Computed values

At the r²SCAN+rVV10 level, Cs$_{3}$Sc$_{2}$CrTe$_{6}$ (space group C2/m) shows an electron m* at 10° relative to [10−1] of 1.1 m_e, an effective electron mass in the b direction of 1.9 m_e and an electron m* at 2° relative to [101] of 4.1 m_e.
According to HSE06, C$_{9}$H$_{7}$BrCl$_{3}$N$_{3}$ (space group P2$_{1}$) has a theoretical direct gap E$_{g}$^dir of 3.09 eV and a theoretical electronic band gap E$_{g}$ with SOC included of 3.09 eV.
At the r²SCAN+rVV10 level, zincalstibite (Zn$_{2}$AlSb(OH)$_{12}$) shows an energy spacing of the two uppermost valence bands of 0.35 eV.
At the r²SCAN shifted to the HSE06 gap level, AgInMo2O8 (space group P-3m1) shows a zero-frequency electronic refractive index of 1.93, an electronic part of the relative permittivity (ε$_{el}$) of 3.74, an index of refraction at 589 nm of 1.98, an optical birefringence (λ → ∞) of 0.030, a birefringence (λ = 589 nm) of 0.026 and a constringence of 30.
At the r²SCAN+U+rVV10 level, AgCo$_{2}$F$_{12}$ (space group P-1) shows a shortest Co–F distance of 1.73 Å and a shortest Ag–F distance of 1.93 Å.
At the r2SCAN level, Sr$_{5}$GeSi$_{2}$ (space group I4/mcm) shows an avg. Bader vol. (Sr) of 23.5 Å3, an avg. Bader vol. (Ge) of 61.6 Å3 and an avg. Bader vol. (Si) of 40.5 Å3.
According to r2SCAN, RuPt$_{2}$Al$_{4}$ (space group R-3m) has an E$_{form}$ of -1.02 eV/atom.
At the r²SCAN+U level, CsLi2CeBr6 (space group R-3) shows an E$_{form}$ of -2.00 eV/atom.
At the r2SCAN level, Ti$_{5}$Nb$_{5}$V$_{2}$ (space group C2/m) shows a shortest Ti–V distance of 2.76 Å, a minimum Nb–Nb interatomic distance of 2.77 Å and a shortest Ti–Nb distance of 2.80 Å.
According to r2SCAN, Sr4AgZn3 (space group Pmm2) has an unscreened Drude plasma energy of 3.76 eV, a minimum unscreened plasma energy over polarizations of 2.57 eV, a lowest plasmon energy ħω_pl of 9.25 eV, a localized surface plasmon resonance quality factor −ε$_{1}$/ε$_{2}$ at 633 nm of 1.2, a solar absorptivity of the opaque material of 30 % and a visible light transmission (VLT) through a 10 nm film of 50 %.
According to r2SCAN, Ta$_{4}$Cu$_{2}$N (space group Fd-3m) has a real permittivity ε′ at 633 nm of 0.16 and an imaginary part of the dielectric function at 633 nm of 28.
According to r²SCAN+rVV10, C$_{34}$H$_{24}$N$_{6}$O$_{10}$Zn$_{2}$ (space group P-1) has an avg. Bader vol. (N) of 14.7 Å3, an avg. Bader vol. (H) of 5.4 Å3, an avg. Bader vol. (Zn) of 9.6 Å3, an avg. Bader vol. (C) of 9.3 Å3 and an avg. Bader vol. (O) of 16.9 Å3.
According to HSE06, CsAg$_{2}$P$_{6}$O$_{18}$ (space group C2/m) has a max. abs. magnetic moment per Ag atom (within atomic spheres) of 0.33 μ_B.
At the r2SCAN level, ordered ZnSe$_{0.5}$S$_{0.5}$ (space group R3m) shows an elastic modulus c$_{11}$ of 123 GPa, an elastic modulus c$_{12}$ of 48.8 GPa, an elastic modulus c$_{13}$ of 41.0 GPa, an elastic modulus c$_{33}$ of 133 GPa, an elastic modulus c$_{44}$ of 28.3 GPa and an elastic modulus c$_{14}$ of -11.9 GPa.
At the r²SCAN+rVV10 level, Cs$_{3}$Li$_{2}$PuBr$_{9}$ (space group P-3m1) shows an energy offset ΔE to the next same-spin valence band of 0.00 eV.
At the r2SCAN level, YIn$_{2}$ (space group Imma) shows a real permittivity ε′ at 633 nm of 6.2 and an imaginary part of the dielectric function at 633 nm of 23.
At the r²SCAN+U+rVV10 level, AgFeBr$_{4}$ (space group P-42c) shows a theoretical band-gap energy of 1.76 eV.
According to r2SCAN, Ca$_{2}$Ti$_{3}$O$_{8}$ (space group C2/m) has an avg. Bader vol. (Ca) of 12.3 Å3, an avg. Bader vol. (Ti) of 6.9 Å3 and an avg. Bader vol. (O) of 14.3 Å3.
According to r2SCAN, TaNb$_{2}$W$_{8}$ (space group C2/m) has an elastic modulus c$_{44}$ of 110 GPa, an elastic modulus c$_{55}$ of 117 GPa, an elastic modulus c$_{66}$ of 111 GPa, an elastic modulus c$_{15}$ of -12.7 GPa, an elastic modulus c$_{25}$ of 0.0 GPa and an elastic modulus c$_{35}$ of 14.2 GPa.
At the r²SCAN+rVV10 level, AuAlTe (space group C2/m) shows a CIELAB lightness L* of 71, a redness (a*) of 2, a CIELAB b* (+ yellow, − blue) of 0.00 and a C*$_{ab}$ of 2.
According to HSE06, LaInSe$_{2}$ (space group R-3m) has a theoretical direct gap E$_{g}$^dir of 2.11 eV and a theoretical electronic band gap E$_{g}$ with SOC included of 1.42 eV.
At the r2SCAN level, Ba$_{2}$ScHO$_{3}$ (space group I4mm) shows a bulk modulus B$_{0}$ of 81 GPa.
At the r2SCAN level, Ni$_{2}$FeGa (space group P4/mmm) shows an E$_{form}$ of -0.21 eV/atom.
According to r²SCAN+rVV10, La$_{2}$BiTe (space group R-3m) has a mean net atomic charge of La from Bader analysis of 1.53 e, a mean net atomic charge of Bi from Bader analysis of -1.63 e and a mean net atomic charge of Te from Bader analysis of -1.43 e.